At the HSE06 level, the Si–Zr complex (Si(Al)–Zr(Al)) in alpha-Al2O3 shows an association energy (positive if bound) for Fermi energy at the valence band edge of -0.35 eV, an association energy (positive if bound) for Fermi energy at mid-gap of -0.35 eV and an association energy (positive if bound) for neutral pair from neutral constituents of 2.64 eV. According to r²SCAN with HSE06 band edges, a vacant Ir site (Va(Ir)) in Ir3MgSb3Ta2 [#9] (site 4a: 0.36 0.41 0.11) has a no. of unpaired e⁻ (charge +1) of 0.00 and a no. of unpaired e⁻ (charge 0) of 1. According to r²SCAN, a PdTa(001) slab [#129] (Pd-terminated, with Ta beneath) has a γ_surf of 1.9 J/m2. According to r²SCAN with HSE06 band edges, interstitial Li in Ag2O3 [Fdd2] (in equilibrium with the phases into which the crystal would decompose) has a defect formation energy E^f for a mid-gap Fermi level of 0.14 eV.